Calculated properties

crystal, case, theory, remark, Np↑ − Np↓ in the atom's PAW sphere [electrons]
monoclinic HfO2, "pair made of Hf-site Si and Hf-site W (Si(Hf)–W(Hf)), charge -1, spin 1/2, about C1 symmetry, nucleus: O with 1 Si at 1.68 Å and 2 Hf at 2.10 to 2.18 Å, 3.75 Å from the atom with the most spin", DFT-HSE06, may be spin-contaminated, -0.038
alpha-Al2O3, "pair made of Al-site Y and interstitial O (Y(Al)–O(i)), charge +1, spin 1/2, about C1 symmetry, nucleus: O with 3 Al at 1.82 to 1.95 Å and 1 Y at 2.08 Å, 2.38 Å from the atom with the most spin", DFT-HSE06, -, 0.022